First-principles data

Compound & Space group & System & Theory & Remark & Ionization potential [eV] & measured \\
\hline
monoclinic CsCdInP$_{2}$ & C2/m & (100) facet, 13.7 Å film & r2SCAN+SOC & - & 3.7 & - \\
cubic FrK$_{2}$As & Fm$\bar{3}$m & (110) facet, 5.9 Å film & HISS & - & 2.0 & - \\
rhombohedral LaOH & R$\bar{3}$m & (11$\bar{2}$0) facet, 4.0 Å film & r2SCAN+D4+SOC & - & 4.7 & - \\
MgCd4O5 & I4/mmm & (110) surface, 9.3 Å film & HSE03 & - & 5.1 & - \\
orthorhombic ScInN$_{2}$ & Pmc2$_{1}$ & (010) facet, 18.3 Å film & DFT-LDA & - & 5.6 & - \\
CdClI & - & F substituting for Cl in a sheet, 1 in 12 & HISS & doubtful & 7.4 & - \\
orthorhombic barium magnesium fluoride (BaMgF$_{4}$) & Cmc2$_{1}$ & (010) facet, 21.9 Å film & HSE12 & - & 9.9 & - \\
InGaSb2 & Pmn21 & (110) surface, 8.7 Å film & DFT (PBEsol) & - & 4.7 & - \\
CaAl$_{2}$Se$_{4}$ & - & (100)-oriented film, about 7 Å thick (on the ordered crystal's own axes) & r2SCAN meta-GGA & - & 6.5 & - \\
tetragonal cadmium telluride (CdTe) & P4$_{2}$/mnm & (001) facet, 11.5 Å film & HSE12+SOC & - & 5.7 & CdTe (F-43m): ionisation energy 5.8 eV \\
Al$_{2}$BP$_{3}$ & - & (100)-oriented film, about 7 Å thick (on the ordered crystal's own axes), with Sb for the outermost P & HSE06 hybrid DFT & - & 5.4 & - \\
trigonal arsenic (As) & P$\bar{3}$m1 & free-standing 2D crystal, 2 layers & PBEsol+D3(BJ) & - & 4.8 & - \\